First-principles data

With r2SCAN meta-GGA, we obtain for tetragonal SrCaLa4In2N2 (I4/mmm) (under uniaxial strain of +2.4% in the [110] direction) (remark: without LO-TO splitting) a maximum zone-center phonon frequency (no LO-TO splitting) of 384 1/cm.